Computed values

NbWAl10 (space group P312), +1.5% biaxial strain in the (0001) plane | DFT (PBE) | a: 5.031 Å | unit cell dimension c: 8.905 Å | density: 4.650 g/cm3 | nearest-neighbor distance averaged over all atoms: 2.772 Å | shortest Nb–neighbor distance in the first coordination shell: 2.805 Å | longest center-to-vertex distance in the Nb coordination polyhedron: 2.904 Å
AlGaSb<sub>2</sub> (space group P-4m2) | DFT (PBE) | C<sub>33</sub>: 75.42 GPa | C<sub>44</sub>: 36.31 GPa | Voigt-Reuss-Hill Poisson ratio ν<sub>VRH</sub>: 0.245 | theoretical Vickers hardness (H<sub>v</sub>, empirical model): 4.396 GPa | longitudinal wave speed c<sub>L</sub> in a polycrystal: 4.291 km/s | aggregate shear-wave velocity V<sub>S</sub>: 2.492 km/s [measured: Al0.5Ga0.5Sb (alloy, F-43m): Knoop hardness 335 kgf/mm² (polycrystal)]
AlGaCdSe<sub>4</sub> (space group I-4) | DFT (PBEsol) | static dielectric constant: 10.0
MnB2 (space group P6/mmm) | DFT (PBE) (remark: not the ground state) | a: 2.984 Å | unit cell dimension c: 2.933 Å | density: 5.619 g/cm3 | nearest-neighbor distance averaged over all atoms: 1.903 Å | shortest B–neighbor distance in the first coordination shell: 1.723 Å | longest center-to-vertex distance in the B coordination polyhedron: 1.723 Å [measured: a = 3.009, c = 3.037 Å (hexagonal), density 5.34 g/cm³ (hexagonal, theoretical density from lattice)]
Co2PtCuAl2 (space group P-4m2) | SCAN | total magnetic moment per atom: 0.65 μB/atom
As4S3Te3 (space group R3m) | r²SCAN+rVV10 | electron effective mass m*: 0.23 m0
Zn<sub>3</sub>SeTe<sub>2</sub> (space group I-4m2) | MACE-MPA-0 (machine-learned potential) | V/N: 27.8 Å³ per atom
TiPbO<sub>2</sub>Te (space group P4/mmm) | MACE-MPA-0+D3(BJ) (machine-learned potential) (remark: without LO-TO splitting) | maximum zone-center phonon frequency (no LO-TO splitting): 316 cm^-1
ZnCoOS (space group P3m1), (0001)-plane biaxial strain: +2.4%, cell clamped out of plane | DFT (PBEsol) | total magnetic moment per atom: 0.75 μB/atom
CoAl (space group P213), +3.6% biaxial strain in the (111) plane | DFT (PBE) | mean density of states in a window of roughly ±0.2 eV centred on E<sub>F</sub>: 0.874 states/eV per atom
GaTlSSe, 2D sheet | r²SCAN+D4 (remark: doubtful) | E<sub>vac</sub> − E<sub>CBM</sub>: 4.42 eV
RhW (space group P-6m2) | vdW-DF-C09 | mean density of states in a window of roughly ±0.2 eV centred on E<sub>F</sub>: 0.848 states/eV per atom | Fermi-surface average of v<sub>F</sub>: 4.903 10⁵ m/s | polycrystalline shear modulus in the Voigt-Reuss-Hill approximation: 115.8 GPa | Hill-averaged Young's modulus: 309.9 GPa | C<sub>11</sub>: 444.1 GPa | C<sub>12</sub>: 294.5 GPa